Calculations on a neutral oxygen-site vacancy (V_{O}) (6-fold site) in Ca6InO8 (space group Fm-3m) (30-atom cell) with r²SCAN yield a DOS near E_F (about ±0.4 eV) of 0.008 states/eV per atom.

With r²SCAN+rVV10, we obtain for Re3S3Se2Te (space group Cm) a DOS near E_F (about ±0.4 eV) of 0.353 states/eV per atom.